cubic intermetallic MoCo₂Al (space group Fm-3m, No. 225), (110) face, 4.1 Å thick film
functional: PET-OMat-S (machine-learned potential)
specific surface energy: 1.92 J/m2

Zr5V2C2N5 (space group P1), neutral N vacancy (site 3 of 5), 28-atom cell
functional: r²SCAN
remark: doubtful: the cells may differ in a second way, such as a distortion that only some of them made, so their differences needn't come from the stated change
maximum host-atom displacement Δr_max: 0.168 angstrom

cubic scandium fluoride (ScF₃) (space group Pm-3m, No. 221), Br substitutional on F, 1/24 substitution
functional: vdW-DF2
substitution energy E_sub: 3.35 eV

NbSn2PtS8 (space group P2/m)
functional: vdW-DF2
density of states within about 0.4 eV of the Fermi energy: 0.321 states/eV per atom

tetragonal Zn₂SiO₄ (space group I-42d, No. 122), As substitutional on Si, 1/6 substitution
functional: GGA-PBEsol
substitution energy E_sub: 6.04 eV

TaRh7 (space group Fm-3m), neutral O interstitial, 32-atom cell
functional: GGA-PBEsol
density of states within about 0.4 eV of the Fermi energy: 0.972 states/eV per atom

rhombohedral yttrium scandium gallium nitride (YSc₂GaN₄) (space group R3m, No. 160), neutral Y-on-Ga antisite (site 2 of 2), 48-atom cell, chemical potentials of the pure elements
functional: PET-OMAD-S (machine-learned potential)
formation enthalpy: -2.78 eV

orthorhombic iron cobalt platinum boride (Fe₂CoPtB₂) (space group Fmm2, No. 42)
functional: GGA-PBEsol
ΔE_f: -0.22 eV atom⁻¹